At the LDA (VWN) level, the cadmium tin lead chloride CdSnPbCl6 in P312, trigonal (remark: doubtful: it includes the strain energy of another functional's geometry) shows a ΔE_mix vs. P-31m CdSn2Cl6 and P-31m CdPb2Cl6 of -0.205 meV/atom.